Rb3LaI3Br3 (C2/c) by HSE06 → computed bandgap 4.6 eV